First-principles data

formula  space group  case  method  remark  result
MgO (magnesia)  P6_3mc, #186  (11-20) facet, film thickness 4.9 Å  HSE06 hybrid DFT  -  ⟨dNN⟩ 1.909 Å; film thickness measured between the outermost atomic centers 3.177 Å; minimum nearest-neighbour distance 1.882 Å
BaMg2P2O8  P-3, #147  -  DFT (PBEsol)  without LO-TO splitting  maximum zone-center phonon frequency (no LO-TO splitting) 1164 cm^-1
Y2CrMnO6  P2_1/c, #14  neutral point defect Cr_Y, 40 atoms per supercell  HSE06 hybrid DFT  not the ground state  calculated widest band gap in the vicinity of the Fermi level 2.187 eV; calculated energy gap between occupied and unoccupied states 2.187 eV; total spin magnetic moment of the cell 31 Bohr magnetons; largest single-site spin moment (m_max) 3.487 Bohr magnetons
K2Mo3As3  P-6m2  P substituting for As (site 1 of 2), 1 in 12  r2SCAN meta-GGA  -  density of electronic states g(E) within roughly 0.4 eV on either side of the Fermi level 0.489 states/eV per atom